## Y2Cu2O5 [Pnma]
HSE06 results
sizes of the largest moments within atomic spheres (Cu): 0.69 μB
sizes of the largest moments within atomic spheres (O): 0.16 μB

## Ba-Au compound BaAu₃ [No. 47]
r2SCAN results
permittivity at 633 nm (ε1): -2.0
permittivity at 633 nm (ε2): 15